DFT (r2SCAN) gives an O atom (bonded to 1 Ga and 3 Zn; 3.09 Å from the defect) at an O vacancy (charge +2; the missing O was bonded to 1 In, 1 Ga and 1 Zn; nearest metals In at 2.2 Å, Zn at 2.7 Å, Ga at 2.8 Å, Zn at 3.0 Å and Zn at 3.2 Å) in low-density a-InGaZnO₄ model with ρ = 5.24 g·cm⁻³ (remark: such values missed their lab check; a learned potential made the glass) a ¹⁷O quadrupolar coupling constant C_Q of 1.86 MHz and an asymmetry parameter η of the electric field gradient tensor of 0.86.